Computed values

Formula  Space group  System  Method  Remark  Result
a-SiCN:H with 39 at.% H (modeled as Si36N22C28H54)  -  one CO molecule, static structure, most stable location in one simulation box, center-to-nearest-atom distance in undisturbed glass: 2.78 Å, shortest contact: C···H 2.69 Å  r²SCAN+rVV10  the glass is a bond-switching model; for the intact gas, which may also react with the glass  net Bader charge on the molecule -0.02 e; intramolecular bond distance 1.136 angstrom; largest single-atom displacement of the glass network 0.10 angstrom; energy cost of deforming the glass 0.01 eV
gaseous MoO(C2H5)Cl3  -  -  ωB97X-D3(BJ)  -  μ 2.00 D
amorphous In2O3  -  O atom (bonded to 4 In; 3.34 Å from the defect) at an O vacancy (charge 0; the missing O was bonded to 3 In; nearest metals In at 1.8 Å, In at 1.8 Å, In at 2.5 Å, In at 3.4 Å and In at 3.7 Å)  LAK on r²SCAN geometries  such values missed their lab check; a learned potential made the glass  ¹⁷O NMR quadrupolar coupling parameter C_Q -1.71 MHz
Ti(OMe)4 adsorbed on hydroxylated α-Al2O3(0001), with 15.3 bridging OH per nm²  -  coverage 0.73 per nm², intact  r²SCAN+rVV10  not checked against measurements; counts from the monomer, though the vapour can be largely dimers  adsorption energy E_ads (negative = exothermic) -1.41 eV
diamond cubic Si  Fd-3m  Ga-B pair (Ga_Si–B_Si), ground-state configuration in each charge state  r²SCAN  -  defect relaxation volume in charge state -1 at E_F = E_VBM -13.7 Å³; charge-state -1 relaxation volume, Fermi level pinned to the conduction band edge -10.9 Å³; slope of defect formation energy vs. (001) biaxial tensile strain, charge state -1, Fermi level at VBM 105 meV/%; lowest slope of formation energy vs. tensile strain among defect orientations, uniaxial stress along [110], charge -1, Fermi level at the valence band maximum 29 meV/%; upper limit over orientations of the formation energy vs. tensile strain slope, uniaxial stress along [110], charge -1, Fermi energy at the valence band edge 69 meV/%
amorphous SiO2 surface with an OH density of 4.1 nm⁻²  -  reaction [C2H3O2]* + Ru(dmbd)(CO)3 → [C2H3O2]Ru(dmbd)(CO)2* + CO (Ru(dmbd)(CO)3 = tricarbonyl(2,3-dimethylbutadiene)ruthenium) at a full inhibitor layer of acetic acid (bound by AcOH + OH* → C2H3O2* + H2O; 3.4 per nm²), less one molecule per cell,, supercell area of 1.45 nm²  rev-vdW-DF2//r²SCAN+rVV10  not checked against measurements; one patch of a glass that a learned potential made; the slab has a lower form  reaction energy with the products still adsorbed, referenced to the separated reactants 0.71 eV; ΔE_rxn (separated reactants → separated products) 0.88 eV
the aqueous cleavage of the Si-O bond of Si(NHSiH3)(OSiH3)(OH)-OSiH3 (a cluster model of silicon oxynitride) by H3PO4  -  3 further explicit waters, etchant at 1 mol/L, associative path  LC-ωPBE-D3(BJ)/SMD//B3LYP-D4  this method missed its lab check; the change with temperature is unreliable  log10 of the Eyring rate constant per bond (s⁻¹) at 80 °C and 1 M etchant 1.3; log10 of the Eyring rate constant per bond (s⁻¹) at 160 °C and 1 M etchant 1.2
V_N near the Si3N4/Si(001) interface  -  4.3 Å from interface 2 in a-Si3N4, coordinated by 3 Si  TASK  one site in one model; shallow levels aren't counted  stable charge state at the Si VBM 1 e; charge state of lowest formation energy at the Si conduction band minimum 0.00 e
model of the native oxide film on cobalt, wurtzite CoO(0001) with bridging OH at a surface density of 5.7 nm⁻²  -  full inhibitor layer of pyridine (bound by pyridine → pyridine*), A = 1.40 nm², θ = 2.8 molecules nm⁻²  rev-vdW-DF2//r²SCAN+rVV10  r2SCAN+rVV10 missed its lab check on layers' densities and losses; the layer with a gap isn't in its best packing; this layer may not form; this method nearly closes the oxide's gap  reaction energy for refilling the vacancy left by the most weakly bound molecule -1.45 eV
RuCl(CO)2_ads → Ru(CO)2_ads + Cl_ads on aluminum-terminated RuAl(100)  -  -  rev-vdW-DF2  this method puts whole depositions too far uphill  ΔE_r (each adsorbed species calculated separately) -0.35 eV
gas-phase dissociative ionization e⁻ + Al(vinyl)3 → Al(vinyl)2 + C2H3⁺ + 2 e⁻  -  -  B2GP-PLYP-D3(BJ)//ωB97X-D3(BJ)  not checked against measurements  thermochemical onset at 0 K 12.49 eV
vacancy-compensated Ba-doped ZrO2 (monoclinic, P21/c) with 3.12% Ba on cation sites and 1.56% vacancies on O sites  -  zero stress, one Zr31BaO63 special quasirandom structure (SQS)  r²SCAN+rVV10  -  ⟨Z*⟩ of Ba 2.90 e; ⟨Z*⟩ of Zr 5.29 e; ⟨Z*⟩ of O -2.65 e
gas-phase dissociation PhNMe2 → C8H10N (SMILES [CH2]N(C)c1ccccc1) + H  -  parent molecule: N,N-dimethylaniline  r²SCAN-D4//ωB97X-D3(BJ)  not checked against measurements  bond cleavage energy at 0 K 3.61 eV
TiO2 (anatase, 8 f.u.) with Ti partially replaced by 1 Sc and 1 Sb  -  single-domain Cm phase, lowest-energy configuration sampled, clamped at its stress-free lattice, 0 K, parent anatase axes ordered a ≤ b  LDA  the same calculation in r2SCAN+rVV10 missed its lab check; the cell is polar, so this may be a frozen ferroelectric's response  differential permittivity along a averaged over fields from −1 to +1 MV/cm 60.4; induced polarization along the a axis at E = 1 MV/cm 5.26 μC/cm2; dielectric energy density under a field of 1 MV/cm applied along a 2.40 J/cm³
I2 adsorbed on Si-terminated IrSi(011) (axes b < a < c)  -  -  r²SCAN+rVV10//rev-vdW-DF2  the same calculation in rev-vdW-DF2 missed its lab check on binding energies; some starts fell apart, so it may be short-lived  adsorption free energy in the harmonic approximation at 200 °C and 10 Pa -0.16 eV; adsorption free energy in the harmonic approximation at 300 °C and 10 Pa 0.07 eV; adsorption free energy in the harmonic approximation at 400 °C and 10 Pa 0.30 eV
the first transition state in the aqueous cleavage of the Si-N bond of Si(NH2)2F-NHSiH3 (a cluster model of silicon nitride) by H2F3⁻  -  3 further explicit waters, etchant at 1 mol/L, associative path; at this point: Si-F forms  ωB97M-V/SMD//B3LYP-D4  -  Si-N WBO (bond to leaving group) 0.85; q_IAO(central Si) 1.89 e; leaving N atom charge (IAO) -1.19 e; WBI of the forming Si–F bond 0.04
surface reaction SiCl2F2* → SiCl2F* + F* on the Ni-terminated δ-Ni2Si(100) surface (axes b < a < c)  -  -  harmonic transition-state theory on RPBE//rev-vdW-DF2  the path may rise further; only an estimate, as no saddle converged; further bonds break past the saddle; the reactant is unbound in this method, so this means little  log₁₀ of the forward rate constant k_f (s⁻¹) at 200 °C 10.1; log₁₀ of the forward rate constant k_f (s⁻¹) at 300 °C 10.4; log₁₀ of the forward rate constant k_f (s⁻¹) at 400 °C 10.6
Si-N bond breaking by H2O (H3PO4-assisted, aqueous, Si3N4 cluster model Si(NH2)(OH)2-N(SiH3)2)  -  3 additional explicit water molecules, 1 M etchant, associative mechanism  ωB97M-V/SMD//B3LYP-D4  this method missed its lab check; in ωB97M-V/SMD it lies below a neighboring minimum, so is no barrier from that side  G(TS2) − G(separated reactants) for H transfer at 25 °C 5.3 kJ mol⁻¹
interstitial O in a stack with an a-Al2O3 dielectric, TiN(001) top and bottom electrodes and 5.2 extra O per nm²  -  within the electrode, d = 3.2 Å from interface 1, 8.6×10¹³ cm^-2  r²SCAN  one site in one model; not checked against measurements  formation energy at the Fermi energy of the electrode, using the O2 molecule as the chemical potential reference 1.50 eV
3C-SiC  -  F substituting for C, 1×10²⁰ cm⁻³ defects in the +1 charge state, F displaced from the lattice site on relaxation, without phonon–carrier scattering  r²SCAN + T-matrix and Boltzmann transport  this method missed its lab check on dopants that give free carriers; the defect's scattering is probably a little low; may not be converged in the phonon mesh; its structure depends on the supercell's size  relative decrease in lattice thermal conductivity κ_L at room temperature 58 %; increase in thermal resistivity at room temperature 2.8 m K/kW
gaseous Fe(CO)4(SMe2)⁺  -  doublet, cation of: tetracarbonyl(dimethyl sulfide)iron  ωB97X-D3(BJ)  -  Hirshfeld charge q(Fe) 0.02 e; least positive Hirshfeld partial charge among the CO ligands 0.11 e; maximum Hirshfeld partial charge among the CO ligands 0.15 e; Hirshfeld charge on the dimethyl sulfide ligand 0.43 e; Fe Hirshfeld spin population 0.90; lowest integrated Hirshfeld spin density on a single carbonyl ligand 0.01
amorphous oxide with a metal composition of In:Ga:Zn = 2:1:1  -  O atom (bonded to 2 Ga and 2 Zn; 2.92 Å from the defect) at an O vacancy (charge 0; the missing O was bonded to 2 Ga and 1 Zn; nearest metals Zn at 1.5 Å, Ga at 1.6 Å, Ga at 2.3 Å, Ga at 2.5 Å and Ga at 3.4 Å)  HSE06 on r²SCAN geometries  such values missed their lab check; a learned potential made the glass; the sign means little, as η is near 1  ¹⁷O NMR quadrupolar coupling parameter C_Q 2.34 MHz
In3La  Pm-3m  relaxed using the r2SCAN functional  r²SCAN with spin–orbit coupling  -  product of bulk resistivity and electron mean free path, ρ₀λ, for constant mean free path 12.6 ×10⁻¹⁶ Ω m²
amorphous oxide of In and Zn in the atomic ratio 1:5  -  In atom (bonded to 5 O at 2.11 to 2.29 Å), sample 2, generated by quenching, no defect introduced  r²SCAN with semicore states  such values missed their lab check, which had only other elements; a learned potential made the glass  ¹¹⁵In C_Q 186 MHz